{"formula": "AgHf2N3", "sg": "R-3m", "xc": "GGA-PBEsol", "wavenumber of the lowest-lying optical phonon at the Brillouin zone centre (negative if imaginary) [cm^-1]": 60.93, "average electronic part of the relative permittivity": 9.703, "direction-averaged n(0)": 3.115}
{"formula": "AuInSn2", "sg": "P4/mmm", "xc": "PET-OMat-S (machine-learned potential)", "wavenumber of the lowest-lying optical phonon at the Brillouin zone centre (negative if imaginary) [cm^-1]": 41.01}
{"formula": "TiTaGe2", "sg": "Amm2", "xc": "PET-OMat-S (machine-learned potential)", "remark": "doubtful", "wavenumber of the lowest-lying optical phonon at the Brillouin zone centre (negative if imaginary) [cm^-1]": 104.1}
{"formula": "ScSbSe2Te", "sg": "R3m", "xc": "PBE+D3(BJ)", "wavenumber of the lowest-lying optical phonon at the Brillouin zone centre (negative if imaginary) [cm^-1]": 51.76}
{"formula": "Mn2PtNi", "sg": "Pmmm", "xc": "DFT-LDA", "remark": "doubtful", "wavenumber of the lowest-lying optical phonon at the Brillouin zone centre (negative if imaginary) [cm^-1]": 122.4}
{"formula": "SnSi2Ge3", "sg": "P3m1", "xc": "PET-OMAD-S (machine-learned potential)", "wavenumber of the lowest-lying optical phonon at the Brillouin zone centre (negative if imaginary) [cm^-1]": 47.54}
{"formula": "PdNi4", "sg": "R-3m", "xc": "MACE-MPA-0 (machine-learned potential)", "wavenumber of the lowest-lying optical phonon at the Brillouin zone centre (negative if imaginary) [cm^-1]": 76.35}
{"formula": "WRuP2", "sg": "Pmn2_1", "xc": "PET-MAD-S 1.6 (machine-learned potential)", "wavenumber of the lowest-lying optical phonon at the Brillouin zone centre (negative if imaginary) [cm^-1]": 96.29}
{"formula": "BiSbSTe2", "sg": "R3m", "xc": "PET-OMat-S+D3(BJ) (machine-learned potential)", "wavenumber of the lowest-lying optical phonon at the Brillouin zone centre (negative if imaginary) [cm^-1]": 49.13}
{"formula": "ZrTiN", "sg": "Cmmm", "xc": "GGA-PBE", "wavenumber of the lowest-lying optical phonon at the Brillouin zone centre (negative if imaginary) [cm^-1]": 69.53}
{"formula": "chalcopyrite LiGaSe2", "xc": "GGA-PBEsol", "wavenumber of the lowest-lying optical phonon at the Brillouin zone centre (negative if imaginary) [cm^-1]": 64.93}
{"formula": "ordered Cd0.25Zn0.75S0.5Se0.5", "sg": "P3m1", "xc": "PET-OMat-S+D3(BJ) (machine-learned potential)", "wavenumber of the lowest-lying optical phonon at the Brillouin zone centre (negative if imaginary) [cm^-1]": 35.57}
{"formula": "KO4Br", "sg": "I4_1/a", "xc": "SevenNet-l3i5 (machine-learned potential)", "wavenumber of the lowest-lying optical phonon at the Brillouin zone centre (negative if imaginary) [cm^-1]": 64.27}
{"formula": "AgCuF4", "sg": "P21/c", "xc": "PET-MAD-S 1.6 (machine-learned potential)", "wavenumber of the lowest-lying optical phonon at the Brillouin zone centre (negative if imaginary) [cm^-1]": -34.83}
{"formula": "VNiF", "sg": "R3m", "xc": "GGA-PBE", "wavenumber of the lowest-lying optical phonon at the Brillouin zone centre (negative if imaginary) [cm^-1]": 105.3}
{"formula": "AgInTe2", "sg": "R3m", "xc": "PET-OMat-S (machine-learned potential)", "wavenumber of the lowest-lying optical phonon at the Brillouin zone centre (negative if imaginary) [cm^-1]": 23.11}
{"formula": "ordered Ba0.5Sr0.5ZrO3", "sg": "I-42m", "xc": "SevenNet-0 (machine-learned potential)", "wavenumber of the lowest-lying optical phonon at the Brillouin zone centre (negative if imaginary) [cm^-1]": -55.94}
{"formula": "Co2Cu", "sg": "I4/mmm", "xc": "GGA-PBE", "wavenumber of the lowest-lying optical phonon at the Brillouin zone centre (negative if imaginary) [cm^-1]": 163.5}
{"formula": "NbSiC2", "sg": "P6_3mc", "xc": "PET-MAD-S 1.6 (machine-learned potential)", "wavenumber of the lowest-lying optical phonon at the Brillouin zone centre (negative if imaginary) [cm^-1]": 88.26}
{"formula": "CuSn4", "sg": "Ccce", "xc": "MACE-MPA-0 (machine-learned potential)", "wavenumber of the lowest-lying optical phonon at the Brillouin zone centre (negative if imaginary) [cm^-1]": 23.89}
{"formula": "RuFe2", "sg": "Fmmm", "xc": "SevenNet-0 (machine-learned potential)", "wavenumber of the lowest-lying optical phonon at the Brillouin zone centre (negative if imaginary) [cm^-1]": 74.25}
{"formula": "InVC2", "sg": "P6_3mc", "xc": "GGA-PBEsol", "wavenumber of the lowest-lying optical phonon at the Brillouin zone centre (negative if imaginary) [cm^-1]": 51.43, "average electronic part of the relative permittivity": 17.22}
{"formula": "YSc2N3", "sg": "Immm", "xc": "GGA-PBEsol", "wavenumber of the lowest-lying optical phonon at the Brillouin zone centre (negative if imaginary) [cm^-1]": 154.3}
{"formula": "CrFe2", "sg": "Fmmm", "xc": "MEAM (force field)", "remark": "not the ground state", "wavenumber of the lowest-lying optical phonon at the Brillouin zone centre (negative if imaginary) [cm^-1]": 99.74}